Calculated properties

- Ta$_{3}$Mo [P2$_{1}$/m, #11]: PBEsol+DMFT long-time d-shell moment in the paramagnet (maximum over sites) 0.066 Bohr magnetons, largest equal-time local magnetic moment of any d shell 1.713 Bohr magnetons, quasiparticle mass enhancement 1.018
- MgPdCuO4 [Imma], neutral Cu vacancy, 28-atom cell, from the pure elements: r²SCAN (remark: doubtful) formation energy E$_{f}$ 2.70 eV
- CsRbIn$_{2}$O$_{2}$ [Cm, #8], neutral H interstitial, 36-site supercell: PBEsol theoretical highest occupied to lowest unoccupied eigenvalue gap 0.140 eV
- MgZr$_{9}$In$_{2}$ [P4/mmm, #123], Ca at the Mg position, 1/4 substitution: PBEsol ΔE$_{sub}$ 1.67 eV